Simulation summary

DFT-PBEsol gives polar orthorhombic (Pca21) ZrO2 with La on 12.5% of the cation sites, Si on 6.25% of the cation sites and compensating vacancies on 3.12% of the O sites (stress-free, one quasi-random Zr26La4Si2O62 cell, single domain, axis 1 the long one and 3 along the polarization as counted from fluorite) (remark: not checked against measurements; the polar phase is strongly distorted; functionals disagree widely) a piezo coefficient d33 of -7.5 pm/V and an effective d33,f of a film clamped by its substrate, along c of -8.71 pm/V.
DFT (LDA) predicts that wurtzite Al0.75Sc0.25N alloyed with Be at 4.17% of the metal sites and O at 4.17% of the non-metal sites (zero stress, one Al34Sc12Be2N46O2 special quasirandom structure (SQS), single-domain) (remark: the same calculation in r2SCAN+rVV10 missed its lab check) has a piezo coefficient d33 of 20.7 pm/V, a piezo coefficient d31 of -7.5 pm/V, a piezo coefficient d15 of -2.6 pm/V and an effective d33,f of a film clamped by its substrate, along c of 11.67 pm/V.
DFT-HSE06 gives wurtzite-structure AlN containing 12.5 at.% calcium and 12.5 at.% germanium relative to total cations (zero stress, one Al36Ca6Ge6N48 special quasirandom structure (SQS), single-domain) (remark: the same calculation in r2SCAN+rVV10 missed its lab check) a piezo coefficient d33 of 6.0 pm/V, a piezo coefficient d31 of -2.5 pm/V, a piezo coefficient d15 of -3.7 pm/V and an effective d33,f of a film clamped by its substrate, along c of 4.28 pm/V.
DFT-HSE06 gives polar orthorhombic (Pca21) Hf0.5Zr0.5O2 with Nb on 12.5% of the cation sites and compensating vacancies on 3.12% of the cation sites (stress-free, one quasi-random Zr14Hf13Nb4O64 cell, single domain, axis 1 the long one and 3 along the polarization as counted from fluorite) (remark: not checked against measurements) a piezo coefficient d33 of -2.4 pm/V, a piezo coefficient d31 of -13.5 pm/V, a piezo coefficient d32 of -3.1 pm/V, a piezo coefficient d15 of -7.4 pm/V, a piezo coefficient d24 of 4.2 pm/V and an effective d33,f of a film clamped by its substrate, along c of -5.33 pm/V.